With hybrid DFT (HSE06), we obtain for the (100) surface of MgCaP2O7 in #2 (outermost layer O, subsurface O, from the bulk band edges) an IP of 9.32 eV. With DFT (r2SCAN), we obtain for a random alloy of Cu3Sb0.875As0.125S4 in I-42m (remark: The semilocal gap was 0.15 eV narrower at other k-points than at the end members' valleys, so the gap is too wide by about that) a volume of 19.2 Å³ per atom.